Simulation summary

With PBEsol, we obtain for Au4Li4Ge [#139] a bulk modulus of 70 GPa. With PET-OMAD-S (machine-learned potential), we obtain for Ag3Cd [#221] a bulk modulus of 100 GPa.